## Sc4PdNi2Cu (space group R-3m), +4.5% shear strain between [0001] and [1-100]
PBEsol results
lowest zone-centre optic mode frequency (negative when imaginary): 68.48 cm-1

## TiIrGe (space group P$\bar{6}$m2, No. 187)
HSE06 results
lowest zone-centre optic mode frequency (negative when imaginary): 113.9 cm-1

## Ba$_{3}$MoO$_{6}$ (space group C2/m, No. 12)
PBEsol results
lowest zone-centre optic mode frequency (negative when imaginary): 56.92 cm-1
mean electronic dielectric constant ε$_{∞}$: 4.955
static refractive index n(0) averaged over directions: 2.226

## Nb$_{5}$CN$_{4}$ (space group P$\bar{6}$m2, No. 187)
MACE-MPA-0 (machine-learned potential) results
lowest zone-centre optic mode frequency (negative when imaginary): 80.04 cm-1

## NaZnCl$_{3}$ (space group R$\bar{3}$, No. 148), using the NaMnCl$_{3}$ cell parameters
MACE-MPA-0 (machine-learned potential) results
lowest zone-centre optic mode frequency (negative when imaginary): 43.11 cm-1

## Ba$_{2}$Tl$_{2}$O$_{5}$ (space group Ima2, No. 46), +2.4% biaxial strain in (001), no Poisson relaxation
r2SCAN results
lowest zone-centre optic mode frequency (negative when imaginary): -346.2 cm-1

## Sc$_{2}$YGaN$_{4}$ (space group C2/m, No. 12), using the Sc$_{2}$InGaN$_{4}$ cell parameters
PBEsol results
lowest zone-centre optic mode frequency (negative when imaginary): 96.22 cm-1

## ordered Mg$_{0.5}$Zn$_{0.5}$Te (space group P$\bar{4}$m2, No. 115), -0.75% (001) biaxial strain
PBEsol results
lowest zone-centre optic mode frequency (negative when imaginary): 38.42 cm-1
mean electronic dielectric constant ε$_{∞}$: 7.131
static refractive index n(0) averaged over directions: 2.670
Δn (n$_{e}$ − n$_{o}$): -0.042